Computed values

1. indium gallium zinc oxide (InGaZnO4) (space group P2/m, No. 10), complex formed by a gallium-on-zinc antisite defect and an oxygen interstitial, Ga and Zn ordered in rows, charge -1, on the O site with 2 Ga at 1.89 to 1.90 Å and 2 Zn at 1.99 to 2.34 Å, atom: Zn with 6 O at 1.99 to 2.25 Å, 2.0 Å from the defect: HSE06 ΔSCF on r²SCAN geometries (remark: such values missed their lab check, which had only other elements) Zn 2p XPS chemical shift relative to the defect-free host -0.77 eV